Simulation summary

* Al₂PAs [R3m]: PBE+D3(BJ) formation energy -0.5 eV/atom
* Mo₂NiCo [P3m1]: r²SCAN formation energy 0.3 eV/atom
* CsPbIF₂ [P4/mmm]: r²SCAN formation energy -2.1 eV/atom
* MoCu₂Al [F-43m]: SevenNet-0 (machine-learned potential) formation energy 0.0 eV/atom
* Mg₂Cd₂S₃Se [Cmmm]: PBEsol+D3(BJ) formation energy -1.2 eV/atom
* InGaAlN₃ [P3m1]: PET-MAD-S 1.6 (machine-learned potential) formation energy -0.7 eV/atom
* SnMoSSe₃ [P3m1]: GGA-PBEsol (remark: doubtful: it includes the strain energy of another functional's geometry) formation energy -0.3 eV/atom
* NaBaLaTeO6 [F-43m]: GGA-PBE formation energy -2.1 eV/atom
* HfZr₄N₅ [R-3m]: LDA (remark: doubtful: it includes the strain energy of another functional's geometry) formation energy -2.4 eV/atom
* LiMgP [Pnma]: PET-OMAD-S (machine-learned potential) formation energy -0.8 eV/atom
* Mn2GeMoO7 [Cm]: GGA-PBEsol formation energy -1.7 eV/atom
* MoC [P6₃/mmc]: PET-OMat-S (machine-learned potential) formation energy 0.0 eV/atom [experimental value: MoC (phase not stated): formation enthalpy -2 kcal/mol, or -0.0434 eV/atom (298 K)]
* Sr2TiNbO6 [P4/mmm]: GGA-PBE formation energy -3.0 eV/atom
* ScAlO₃ [R32]: GGA-PBEsol formation energy -3.3 eV/atom
* InB3N3P [P3m1]: PBE+D3(BJ) formation energy 0.5 eV/atom
* VSeTe [P-6m2]: r²SCAN+rVV10 (remark: doubtful: it includes the strain energy of another functional's geometry) formation energy -0.6 eV/atom